{"compound": "bare Rh(111)", "system": "ordered monolayer of the alcohol C8H18O (R-OH → RO* + ½ H2, R = octyl), 4.6 molecules per nm², 2 per cell", "method": "rev-vdW-DF2", "number of gauche dihedrals in the tail chains [per cell]": 0, "⟨N_bonds⟩ (molecule–surface) [per molecule]": 2, "average O(molecule)–Rh(surface) bond distance [Å]": 2.12}
{"compound": "adsorbate-free rutile-type SnO₂(110)", "system": "ordered monolayer of the thiol C11H24OS (R-SH → RS* + H*, R = 11-hydroxyundecyl, H* on a surface anion), 3.11 molecules/nm², 2 per cell", "method": "rev-vdW-DF2", "remark": "sensitive to the slab's thickness", "number of gauche dihedrals in the tail chains [per cell]": 0, "⟨N_bonds⟩ (molecule–surface) [per molecule]": 1, "average S(molecule)–Sn(surface) bond distance [Å]": 2.51}